Formula  Space group  Method  Result
tetragonal Mg3VIr4  P4/mmm  r2SCAN meta-GGA  imaginary part of the dielectric constant due to interband transitions at 3 eV 21; imaginary part of the dielectric constant due to interband transitions at 5 eV 8.5
IrPtGa2  P4/mmm  r2SCAN meta-GGA  imaginary part of the dielectric constant due to interband transitions at 0.5 eV 29; imaginary part of the dielectric constant due to interband transitions at 0.75 eV 23; imaginary part of the dielectric constant due to interband transitions at 1 eV 18; imaginary part of the dielectric constant due to interband transitions at 1.25 eV 19; imaginary part of the dielectric constant due to interband transitions at 1.5 eV 18; imaginary part of the dielectric constant due to interband transitions at 2 eV 14
tetragonal SrIr2Zn2B  P4/mmm  r2SCAN meta-GGA  imaginary part of the dielectric constant due to interband transitions at 0.5 eV 7.9; imaginary part of the dielectric constant due to interband transitions at 0.75 eV 8.3; imaginary part of the dielectric constant due to interband transitions at 1 eV 10; imaginary part of the dielectric constant due to interband transitions at 1.25 eV 14; imaginary part of the dielectric constant due to interband transitions at 1.5 eV 17; imaginary part of the dielectric constant due to interband transitions at 2 eV 11
YPd9Zn2  P4/mmm  r2SCAN meta-GGA  imaginary part of the dielectric constant due to interband transitions at 3 eV 11; imaginary part of the dielectric constant due to interband transitions at 5 eV 6.8
monoclinic Au8InGa2  C2/m  r2SCAN meta-GGA  imaginary part of the dielectric constant due to interband transitions at 0.5 eV 123; imaginary part of the dielectric constant due to interband transitions at 0.75 eV 65; imaginary part of the dielectric constant due to interband transitions at 1 eV 43; imaginary part of the dielectric constant due to interband transitions at 1.25 eV 30; imaginary part of the dielectric constant due to interband transitions at 1.5 eV 26; imaginary part of the dielectric constant due to interband transitions at 2 eV 18
tetragonal SrCu4Al2  I4/mcm  r2SCAN meta-GGA  imaginary part of the dielectric constant due to interband transitions at 3 eV 12; imaginary part of the dielectric constant due to interband transitions at 5 eV 4.8
hexagonal Hf2PTe  P63/mmc  r2SCAN meta-GGA  imaginary part of the dielectric constant due to interband transitions at 3 eV 9.6; imaginary part of the dielectric constant due to interband transitions at 5 eV 13
orthorhombic Y3Au2Zn2Si4  Immm  r2SCAN meta-GGA  imaginary part of the dielectric constant due to interband transitions at 3 eV 15; imaginary part of the dielectric constant due to interband transitions at 5 eV 10
Y6SnSe3S2  C2/m  r2SCAN meta-GGA  imaginary part of the dielectric constant due to interband transitions at 0.5 eV 71; imaginary part of the dielectric constant due to interband transitions at 0.75 eV 28; imaginary part of the dielectric constant due to interband transitions at 1 eV 16; imaginary part of the dielectric constant due to interband transitions at 1.25 eV 11; imaginary part of the dielectric constant due to interband transitions at 1.5 eV 7.2; imaginary part of the dielectric constant due to interband transitions at 2 eV 6.4
hexagonal ordered Ba0.5Ca0.5GaSi  P63/mmc  r2SCAN meta-GGA  imaginary part of the dielectric constant due to interband transitions at 3 eV 12; imaginary part of the dielectric constant due to interband transitions at 5 eV 7.0
YMn2P2  I4/mmm  r2SCAN meta-GGA  imaginary part of the dielectric constant due to interband transitions at 0.5 eV 46; imaginary part of the dielectric constant due to interband transitions at 0.75 eV 39; imaginary part of the dielectric constant due to interband transitions at 1 eV 29; imaginary part of the dielectric constant due to interband transitions at 1.25 eV 25; imaginary part of the dielectric constant due to interband transitions at 1.5 eV 25; imaginary part of the dielectric constant due to interband transitions at 2 eV 17
monoclinic SrCuAu11  C2/m  r2SCAN meta-GGA  imaginary part of the dielectric constant due to interband transitions at 3 eV 8.3; imaginary part of the dielectric constant due to interband transitions at 5 eV 5.1